DFT results

- Mg3Cd2ZnS6 (P-4m2): DFT (r2SCAN) crystal density 3.343 g/cm3, mean nearest-neighbour distance 2.442 angstrom, cell length a 4.019 angstrom, c-axis lattice parameter 17.08 angstrom, mean bond length between the S site and its 4 nearest neighbours 2.464 angstrom